Calculated properties

## r-boron nitride (R3m, #160)
PBEsol on HSE06 bands with spin–orbit coupling results
hole mobility perpendicular to the c axis at 300 K: 207.3 cm²/(V s)
hole mobility along the c axis at 300 K: 27.90 cm²/(V s)
hole mobility at 300 K averaged over directions in the strained plane: 207.3 cm²/(V s)
300 K hole mobility in the direction normal to the strained plane: 27.90 cm²/(V s)
measured: BN (cubic, F-43m): hole mobility 500 cm²/(V s) (300 K, p-type, acceptor concentration 5e18 cm-3), hole mobility 500 cm²/(V s) (300 K)

## rhombohedral magnesium telluride (R3̄m, #166)
PBEsol on HSE06 bands with spin–orbit coupling results
remark: doubtful
hole mobility perpendicular to the c axis at 300 K: 38.42 cm²/(V s)
hole mobility along the c axis at 300 K: 135.4 cm²/(V s)
hole mobility at 300 K averaged over directions in the strained plane: 38.42 cm²/(V s)
300 K hole mobility in the direction normal to the strained plane: 135.4 cm²/(V s)

## MgZnSe2 (P-4m2)
PBEsol on HSE06 bands with spin–orbit coupling results
hole mobility perpendicular to the c axis at 300 K: 30.85 cm²/(V s)
hole mobility along the c axis at 300 K: 29.02 cm²/(V s)
hole mobility at 300 K averaged over directions in the strained plane: 30.85 cm²/(V s)
300 K hole mobility in the direction normal to the strained plane: 29.02 cm²/(V s)